1. kilchoanite (Ca3Si2O7): DFT (r2SCAN) (remark: without LO-TO splitting) maximum zone-center phonon frequency (no LO-TO splitting) 1046 1/cm
2. TlNbOBr4 (C2, no. 5): r2SCAN+rVV10 (remark: without LO-TO splitting) maximum zone-center phonon frequency (no LO-TO splitting) 694 1/cm